{"formula": "K4Na5Lu9O18", "sg": "P31m", "xc": "r²SCAN", "E_f [eV per atom]": -3.02}
{"formula": "rubidium thallium magnesium fluoride (RbTlMg2F6)", "sg": "Fm-3m", "xc": "r²SCAN", "E_f [eV per atom]": -3.31}
{"formula": "zinc-blende indium phosphide", "xc": "r2SCAN+rVV10", "E_f [eV per atom]": -0.35, "measured": "formation enthalpy -88.7 kJ/mol (298 K)"}
{"formula": "intermetallic Tb2ThAl6", "sg": "I4_1/amd", "xc": "r²SCAN", "E_f [eV per atom]": -0.55}